Calculated properties

## balanced reaction Ni(CH2CHCH2)2(g) + 17 O3(g) ⟶ Ni(s) + 5 H2O(g) + 17 O2(g) + 6 CO2(g)
ωB97M-V with measured sublimation enthalpies results
remark: this method missed its lab check
reaction enthalpy at 298 K: -71.01 eV

## the reaction TiCpCl3(g) + 7/4 Si2H6(g) → TiSi2(s) + CpH(g) + 3/2 SiCl2(g) + 19/4 H2(g)
CCSD(T) with measured sublimation enthalpies and rev-vdW-DF2's formation energy of the solid results
reaction enthalpy at 298 K: 2.01 eV

## the reaction MoCl4(g) + 2 SiH3Cl(g) → MoSi2(s) + 6 HCl(g)
CCSD(T) with measured sublimation enthalpies and rev-vdW-DF2's formation energy of the solid results
reaction enthalpy at 298 K: -1.13 eV

## the reaction NiCp(NO)(g) + 2 SiH4(g) → NiSi2(s) + 2 C2H2(g) + CO(g) + 3 H2(g) + NH3(g)
CCSD(T) with measured sublimation enthalpies and rev-vdW-DF2's formation energy of the solid results
reaction enthalpy at 298 K: -0.03 eV

## net reaction W(CO)6(gas) + 6 H2O(gas) → W(solid) + 6 CO2(gas) + 6 H2(gas)
ωB97M(2) with measured sublimation enthalpies results
remark: the same calculation in ωB97M-V missed its lab check
reaction enthalpy at 298 K: 0.75 eV

## reaction 1/2 [Cu(iPr-amd)]2(g) + 1/4 [Al(CH3)3]2(g) → Cu(s) + 1/2 Al(iPr-amd)(CH3)2(g) + 1/2 CH3CH(CH3)NC(CH3)NC(CH3)CH3(g) + 1/2 CH4(g), iPr-amd: N,N'-diisopropylacetamidinate
ωB97M-V with measured sublimation enthalpies results
remark: this method missed its lab check
reaction enthalpy at 298 K: -0.85 eV

## reaction Sc(N(CH3)2)3(g) + SiH4(g) → ScSi(s) + CH3NCH2(g) + 2 HCN(g) + 7/2 H2(g) + 2 CH4(g)
CCSD(T) with measured sublimation enthalpies and rev-vdW-DF2's formation energy of the solid results
reaction enthalpy at 298 K: 1.69 eV